Within r2SCAN-D4//ωB97X-D3(BJ), the gas-phase dissociative ionization e⁻ + Mg(SiMe3)Cl → MgCl + SiMe3⁺ + 2 e⁻ (remark: not checked against measurements) is found to have a 0 K thermochemical threshold energy of 8.47 eV. The H interstitial neighboring substitutional Be in diamond (carbon) (charge 0, spin 1/2, about Cs symmetry, nucleus: H with 1 C at 1.10 Å and 1 Be at 1.25 Å, part of the defect, 1.65 Å from the atom with the most spin) was studied in DFT-HSE06 (remark: probably depends on the cell's size), where its ¹H A-tensor principal component of least magnitude equals 4.88 MHz, its ¹H principal hyperfine coupling constant (intermediate in magnitude) equals -39.9 MHz and its ¹H principal hyperfine coupling constant (largest in magnitude) equals -45.6 MHz. Within DFT-PBEsol, a single Co_ad on Co-substituted Al(111) (top-layer Co atomic fraction 0.25) (remark: not checked against measurements; the search for paths was incomplete; a lower site may have been missed; the adatom is metastable, as it's lower once it enters or rearranges the surface; it may sink or react before it hops; the adatom is partly embedded, or the surface buckles under it; probably depends on the cell's size; the clean slab's structure differs between functionals; the added element's arrangement is assumed) is found to have an Ed (hopping, second easiest direction) of 3.030 eV. a missing arsenic atom near the interface of In0.5Ga0.5As coherently grown on InP(001) (0.8 Å into the In0.5Ga0.5As from interface 1, at a site bonded to 1 Ga + 3 In) was studied in DFT-HSE06 (remark: one site in one model), where its M_tot (spin) for charge state 0 equals 1 μ_B, its minimum In–In distance across the vacancy (q = 0) equals 3.13 Å and its largest atomic Hirshfeld spin population, on In, charge state 0 equals 0.30 μ_B. Within ωB97X-D3(BJ), the reactant complex of the gas-phase silylation CuI + SiH2Cl2 → Cu(SiHCl2) + HI (singlet) is found to have a r(Cu–I) of the scissile bond of 2.37 Å, a MBO(Cu–I) for the bond broken during the reaction of 1.03, a r(H–Si) of the scissile bond of 1.47 Å, a MBO(H–Si) for the bond broken during the reaction of 0.95, a d(Cu–Si) for the bond formed by the reaction of 2.89 Å and a Cu-Si Mayer bond order (bond formed by the reaction) of 0.09. breaking of the silicon-oxygen (Si-O) bond of Si(CH2NH2)(OH)2-OSiH3, a cluster model of a low-k film or a silane monolayer, by HF plus H3O⁺ in water (3 further explicit waters, etchant at 1 mol/L, its parts already together, associative path) was studied in PBE0-D3(BJ)/SMD//B3LYP-D4 (remark: this method missed its lab check; the change with temperature is unreliable), where its log10 of the per-bond transition state theory rate in s⁻¹ at 80 °C with 1 M preformed etchant complex equals 8.5. Within HSE06-D3(BJ)//r2SCAN+rVV10, the reaction La* + Cl* + CH3SH(g) → La(SCH3)* + HCl(g) at a top La atom (originally bonded to 8 Cl) on LaCl3(10-10) (1.96 nm² cell) (remark: not checked against measurements) is found to have a ΔE_uptake of the ligand of 0.28 eV. Within DFT-PBEsol, polar orthorhombic (Pca21) HfO2 with Tb on 12.5% of the cation sites and compensating vacancies on 3.12% of the O sites (stress-free, one quasi-random Hf28Tb4O62 cell, uniform polarization reversal with oxygen crossing the cation planes, through Pbcm) (remark: not checked against measurements) is found to have a ferroelectric switching barrier of 175.2 meV per formula unit, a total energy change on polarization reversal with the dopant configuration frozen of 23.1 meV per formula unit and a half of the polarisation reversal 2P_s along the c-axis of 69.5 μC/cm2.